DFT results

crystal, space group, method, formation energy [eV/atom]
Pb₂F₃, "Pm, #6", r2SCAN+rVV10, -2.31
MnCoAsF, "P4/nmm, #129", r2SCAN+rVV10, -1.19
GaSn₂Sb, "P3m1, #156", r2SCAN+rVV10, -0.04
Ir2MnGa, R-3m, r²SCAN, -0.32
Ag2CuPO4, P21/c, r2SCAN+rVV10, -1.31
NaLiCuOF₂, "P1, #1", r²SCAN, -2.15
Bi3GaTe6, P21/c, r²SCAN, -0.30
Pt3AlO2, P-3m1, r²SCAN, -1.45